Simulation summary

compound  symmetry  case  theory  result
HfTi<sub>2</sub>N<sub>2</sub>  Immm, no. 71  interstitial Se atom (Se<sub>i</sub>)  DFT-r2SCAN  binding energy of one added Se atom -0.25 eV; volume that one added Se atom takes up 14.1 Å³; change of the cell's net moment with one Se atom added 0.00 μB
Ta<sub>3</sub>Ru<sub>5</sub>B<sub>2</sub>  P4/mbm, no. 127  interstitial O atom (O<sub>i</sub>)  DFT-PBEsol  binding energy of one added O atom 0.60 eV; volume that one added O atom takes up 7.7 Å³; change of the cell's net moment with one O atom added 0.00 μB